- SrZnO2 (strontium zinc oxide) (Pnma): r2SCAN+rVV10 hole mass in the heaviest direction 30.96 mₑ, holes' distance to the next band at their edge 0.01 eV, holes' least distance to the next band, among the states near their edge 0.00 eV, distance from the holes' edge to the other spin's 0.00 eV
- WN2 (tungsten dinitride) (P6422): r²SCAN hole mass in the heaviest direction 1.06 mₑ, holes' distance to the next band at their edge 0.02 eV, holes' least distance to the next band, among the states near their edge 0.00 eV, distance from the holes' edge to the other spin's 0.00 eV